| compound | symmetry | system | method | IP [eV] |
|---|---|---|---|---|
| tetragonal RbClF (110) surface | I4/mmm, #139 | film thickness 8.4 Å | vdW-DF-cx | 5.87 |
| orthorhombic Ra2AuO3 (010) surface | Immm, #71 | film thickness 8.9 Å | DFT (PBEsol) | 3.20 |
| monoclinic ordered TlCl0.6Br0.4 (010) surface | C2/m, #12 | film thickness 6.6 Å | HSE06 hybrid DFT | 6.08 |
| monoclinic Cd3HgS3Se (010) surface | Cm, #8 | film thickness 6.3 Å | DFT-LDA | 5.97 |